Calculated properties

1. Ga-for-Zr substitution in amorphous Cu50Zr50, averaged over the different sites: PBEsol on r2SCAN geometries (remark: not checked against measurements; a learned potential made the glass; only 1 site gave a value) substitutional energy with respect to bulk gallium and bulk zirconium -0.41 eV
2. substitutional Sc at the Ti site 1.3 Å below the Al-terminated Al3Ti(110) surface: r2SCAN+rVV10 on rescaled rev-vdW-DF2 geometries (remark: the same calculation in rev-vdW-DF2 missed its lab check on pure metals) energy to replace one titanium atom with scandium using the elemental solids as reservoirs 0.26 eV, impurity segregation energy, E(this site) − E(same site type 4.0 Å deep) -0.01 eV